Computed values

## Rh-Co-Ni-Al compound RhCo₂Ni₃Al₆ (space group P4mm, tetragonal)
r²SCAN results
density of states N(E) averaged over approximately E_F ± 0.4 eV: 0.399 states/eV per atom
electron spin polarization in an energy window around E_F: 6.88 %
largest atomic spin magnetic moment: 0.698 μ_B

## IrCuO4 (space group I41md), neutral Ir vacancy, 24-atom cell
DFT-LDA results
density of states N(E) averaged over approximately E_F ± 0.4 eV: 0.644 states/eV per atom